{"formula": "(101) surface of α-cristobalite SiO₂ with 4.9 Q³ silanols/nm²", "case": "band of the O-H stretch of OH bonded to Si (mixed with the O-H stretch of weakly hydrogen-bonded OH bonded to Si; the lower in wavenumber of 2 such; one mode per cell) at the reacting site before the step La-O-H* + HfCl4 → La-O-HfCl3* + HCl (earlier: LaCp3 binds at O-H and loses Cp as CpH, then H2O replaces the grafted group's Cp with OH, releasing CpH (twice)), computational cell 1.6 nm² in area", "xc": "rev-vdW-DF2", "remark": "such values missed their lab check in r2SCAN+rVV10; other bonds also changed, which the equation doesn't show", "harmonic frequency [cm-1]": 3630}